Simulation summary

PBE0-D3(BJ)//ωB97X-D3(BJ) gives the Fe(CO)₄⁻ + NH₃⁺ ion-pair channel of gas-phase Fe(CO)₄(NH₃) under electron impact (remark: not checked against measurements; the double hybrid and the other functionals disagree) a thermodynamic threshold energy at 0 K of 8.75 eV.

ωB97M-V//ωB97X-D3(BJ) gives the gas-phase ion-pair formation e⁻ + InH(OMe) → InH⁺ + OCH3⁻ + e⁻ (remark: not checked against measurements) a thermodynamic threshold energy at 0 K of 8.32 eV.

B2GP-PLYP-D3(BJ)//ωB97X-D3(BJ) gives the gas-phase dissociative ionization e⁻ + AlCl(OSiH3) → AlCl + SiH3O⁺ (rearranged) + 2 e⁻ (remark: not checked against measurements) a thermodynamic threshold energy at 0 K of 9.91 eV.

ωB97M-V//ωB97X-D3(BJ) predicts that the gas-phase ion-pair formation e⁻ + HiPr-amd → iPr-amd⁺ (rearranged) + H⁻ + e⁻ (parent molecule: N,N'-diisopropylacetamidine) (remark: not checked against measurements) has a thermodynamic threshold energy at 0 K of 8.82 eV.